Calculated properties

Within PET-MAD-S 1.6 (machine-learned potential), the LiAsSe₂ (110) surface (space group C2/m) (16.3 Å thin film) is found to have a surface energy of 0.1 J/m2. The (101) surface of Mn2B (space group I4/mcm) (8.0 Å film) was studied in DFT-r2SCAN (remark: doubtful: it includes the strain energy of another functional's geometry), where its surface energy equals 3.8 J/m2.